Computed values

When Re on Si's site in α-Si3N4 [P31c] (site 6c at 0.08 0.51 0) is calculated with r2SCAN with HSE06 band edges, the unpaired-spin count for q = +2 is 1, the unpaired-spin count for q = +1 is 2, the unpaired-spin count for q = 0 is 1, the unpaired-spin count for q = -1 is 0.00 and the unpaired-spin count for q = -3 is 0.00.
We ran r2SCAN+rVV10 with HSE06 band edges on interstitial Zn in alpha-GeTe [R3m] and found that its unpaired-spin count for q = +2 is 0.00 and its unpaired-spin count for q = +1 is 1.
We ran r2SCAN with HSE06 band edges on Al substituting for Sn (Al_Sn) in strontium stannate [Cmcm] (remark: further charges may be stable) and found that its unpaired-spin count for q = +2 is 1, its unpaired-spin count for q = 0 is 1 and its unpaired-spin count for q = -1 is 0.00.
We ran r2SCAN with HSE06 band edges on Ti on Ta's site in CsTaB2O6 [Pmn21] (remark: further charges may be stable) and found that its unpaired-spin count for q = +1 is 0.00, its unpaired-spin count for q = 0 is 1 and its unpaired-spin count for q = -1 is 0.00.
When Si substituting for Al (Si_Al) in silver cadmium aluminum telluride (AgCd2AlTe4) [I-42m] is calculated with r2SCAN+rVV10 with HSE06 band edges, the unpaired-spin count for q = +1 is 0.00, the unpaired-spin count for q = 0 is 1 and the unpaired-spin count for q = -1 is 0.00.
We ran r2SCAN with HSE06 band edges on interstitial O (O_i) in zircon-type yttrium orthovanadate and found that its unpaired-spin count for q = +2 is 0.00, its unpaired-spin count for q = +1 is 1, its unpaired-spin count for q = 0 is 0.00 and its unpaired-spin count for q = -2 is 0.00.
We ran r2SCAN with HSE06 band edges on N substituting for S (N_S) in wurtzite-stannite copper cadmium germanium sulfide [Pmn21] (site 2a: 0 0.7 0.35) (remark: further charges may be stable) and found that its unpaired-spin count for q = 0 is 1 and its unpaired-spin count for q = -1 is 0.00.
When Li substituting for Sn (Li_Sn) in tetragonal rutile tin dioxide is calculated with r2SCAN with HSE06 band edges (remark: further charges may be stable), the unpaired-spin count for q = -1 is 2, the unpaired-spin count for q = -2 is 1 and the unpaired-spin count for q = -3 is 0.00.